rSCAN gives tetragonal RbKN6 (space group #97) (remark: doubtful: it includes the strain energy of another functional's geometry) an energy of mixing from KN3 and RbN3 in the I4/mcm structure of 5.098 meV/atom.